{"compound": "two-atom system of uncharged N and Kr in free space", "system": "lowest-energy state found, classical scattering from the repulsive branch, as a function of c.m. collision energy", "method": "scalar-relativistic LDA", "remark": "not checked against measurements", "momentum-transport cross section for collisions at 100 eV [Å²]": 2.56, "momentum-transport cross section for collisions at 300 eV [Å²]": 1.50, "momentum-transport cross section for collisions at 1000 eV [Å²]": 0.685, "momentum-transport cross section for collisions at 3000 eV [Å²]": 0.299}